Calculated properties

PBE0-D3(BJ)//ωB97X-D3(BJ) predicts that gaseous IrO2(OH) (name: hydroxodioxoiridium) (remark: not checked against measurements; the double hybrid and the other functionals disagree) has a vertical ionization energy of 10.63 eV and an adiabatic ionization energy of 10.22 eV.

PBE0-D3(BJ)//ωB97X-D3(BJ) gives gaseous TiCp(NMe2)3 (name: (cyclopentadienyl)tris(dimethylamido)titanium) (remark: not checked against measurements) a vertical ionization energy of 6.74 eV, an adiabatic ionization energy of 6.38 eV, an adiabatic electron affinity of 0.61 eV and an anion vertical detachment energy of 0.97 eV.

B2GP-PLYP-D3(BJ)//ωB97X-D3(BJ) predicts that gaseous CHCl2Br (name: bromodichloromethane) has a vertical ionization energy of 10.84 eV and an adiabatic ionization energy of 10.51 eV.

B2GP-PLYP-D3(BJ)//ωB97X-D3(BJ) predicts that gaseous Ti(OEt)4 (name: tetraethoxotitanium) (remark: not checked against measurements) has a vertical ionization energy of 9.57 eV, an adiabatic ionization energy of 8.59 eV, an adiabatic electron affinity of 0.21 eV and an anion vertical detachment energy of 0.98 eV.

r²SCAN-D4//ωB97X-D3(BJ) predicts that gaseous SiF2Br (name: bromodifluorosilyl radical) (remark: not checked against measurements) has a vertical ionization energy of 9.81 eV, a vertical electron affinity of 1.62 eV, an adiabatic electron affinity of 2.53 eV and an anion vertical detachment energy of 3.31 eV.

B2GP-PLYP-D3(BJ)//ωB97X-D3(BJ) predicts that gaseous TaF5(thf) (name: pentafluoro(tetrahydrofuran)tantalum) (remark: not checked against measurements) has a vertical ionization energy of 11.50 eV, an adiabatic ionization energy (the cation is in loosely held pieces) of 10.38 eV, an adiabatic electron affinity of 0.27 eV and an anion vertical detachment energy of 1.17 eV.

PBE0-D3(BJ)//ωB97X-D3(BJ) predicts that gaseous C2F2 (name: difluoroacetylene) has a vertical ionization energy of 11.17 eV and an adiabatic ionization energy of 10.81 eV.

B2GP-PLYP-D3(BJ)//ωB97X-D3(BJ) predicts that gaseous CHF2OCH3 (name: difluoromethyl methyl ether) has a vertical ionization energy of 11.86 eV and an adiabatic ionization energy of 11.08 eV.

PBE0-D3(BJ)//ωB97X-D3(BJ) gives gaseous TaCl2 (name: tantalum dichloride) (remark: not checked against measurements; a ground state's spin is unsure) a vertical ionization energy of 8.14 eV, an adiabatic ionization energy of 7.76 eV, a vertical electron affinity of 1.34 eV, an adiabatic electron affinity of 1.34 eV and an anion vertical detachment energy of 1.40 eV.

CCSD(T)//ωB97X-D3(BJ) gives gaseous AlF2 (name: aluminium difluoride) (remark: not checked against measurements) a vertical ionization energy of 9.50 eV, a vertical electron affinity of 1.74 eV, an adiabatic electron affinity of 2.00 eV and an anion vertical detachment energy of 2.31 eV.

r²SCAN-D4//ωB97X-D3(BJ) gives gaseous BMe2Cl (name: chlorodimethylborane) (remark: this method's mean absolute error is over its lab check's limit) a vertical ionization energy of 10.32 eV.

PBE0-D3(BJ)//ωB97X-D3(BJ) predicts that gaseous Ti(OEt)3 (name: triethoxotitanium) (remark: not checked against measurements) has a vertical ionization energy of 6.73 eV, an adiabatic ionization energy of 6.45 eV, an adiabatic electron affinity of -0.05 eV and an anion vertical detachment energy of 0.06 eV.

PBE0-D3(BJ)//ωB97X-D3(BJ) gives gaseous EtNH2 (name: ethylamine) a vertical ionization energy of 9.32 eV and an adiabatic ionization energy of 8.58 eV.

B2GP-PLYP-D3(BJ)//ωB97X-D3(BJ) predicts that gaseous B(NMe2)2 (name: bis(dimethylamido)boron) (remark: not checked against measurements) has a vertical ionization energy of 6.44 eV and an adiabatic ionization energy of 4.85 eV.

PBE0-D3(BJ)//ωB97X-D3(BJ) gives gaseous AlF2Br (name: bromodifluoroaluminium) a vertical ionization energy of 11.75 eV and an adiabatic ionization energy of 11.26 eV.

B2GP-PLYP-D3(BJ)//ωB97X-D3(BJ) predicts that gaseous SbCl4 (name: antimony tetrachloride) (remark: not checked against measurements) has a vertical ionization energy of 9.33 eV, an adiabatic ionization energy of 8.18 eV, a vertical electron affinity of 3.51 eV, an adiabatic electron affinity of 4.45 eV and an anion vertical detachment energy of 4.97 eV.

CCSD(T)//ωB97X-D3(BJ) predicts that gaseous Rh(NMe2) (name: (dimethylamido)rhodium) (remark: not checked against measurements) has a vertical ionization energy of 6.87 eV, a vertical electron affinity of 0.77 eV, an adiabatic electron affinity of 0.82 eV and an anion vertical detachment energy of 0.90 eV.

ωB97M-V//ωB97X-D3(BJ) predicts that gaseous YHCl2 (name: dichlorohydridoyttrium) (remark: not checked against measurements) has a vertical ionization energy of 10.32 eV, an adiabatic ionization energy of 9.52 eV, a vertical electron affinity of 1.05 eV, an adiabatic electron affinity of 1.19 eV and an anion vertical detachment energy of 1.35 eV.

ωB97M-V//ωB97X-D3(BJ) gives gaseous SiMe4 (name: tetramethylsilane) (remark: not checked against measurements) a vertical ionization energy of 10.40 eV and an adiabatic ionization energy of 9.32 eV.

B2GP-PLYP-D3(BJ)//ωB97X-D3(BJ) gives gaseous AlMe(iPr) (name: isopropyl(methyl)aluminium) (remark: not checked against measurements) a vertical ionization energy of 6.77 eV, a vertical electron affinity of 0.59 eV, an adiabatic electron affinity of 0.89 eV and an anion vertical detachment energy of 1.11 eV.

PBE0-D3(BJ)//ωB97X-D3(BJ) predicts that gaseous SiHCl (name: chlorosilylene) has a vertical ionization energy of 9.33 eV and an adiabatic ionization energy of 9.00 eV.

PBE0-D3(BJ)//ωB97X-D3(BJ) gives gaseous Mg(OH)2 (name: dihydroxomagnesium) (remark: not checked against measurements) a vertical ionization energy of 10.15 eV, an adiabatic ionization energy of 10.12 eV, an adiabatic electron affinity of 0.44 eV and an anion vertical detachment energy of 0.95 eV.

r²SCAN-D4//ωB97X-D3(BJ) predicts that gaseous Al(OAc)2 (name: bis(acetato)aluminium) (remark: not checked against measurements) has a vertical ionization energy of 7.13 eV, an adiabatic ionization energy of 5.53 eV, a vertical electron affinity of 0.24 eV, an adiabatic electron affinity (the anion is rearranged) of 0.92 eV and an anion vertical detachment energy (the anion is rearranged) of 2.67 eV.

B2GP-PLYP-D3(BJ)//ωB97X-D3(BJ) predicts that gaseous PMe2(NHtBu) (name: (tert-butylamino)dimethylphosphine) (remark: not checked against measurements) has a vertical ionization energy of 8.34 eV and an adiabatic ionization energy of 7.10 eV.